With r2SCAN+U, we obtain for tetragonal Np3NaK4O12 (I4/mmm) an average volume per atom of 16 A^3/atom.

Calculations on monoclinic CoZnAgF6 (Cc) with r2SCAN+U yield an average volume per atom of 13 A^3/atom.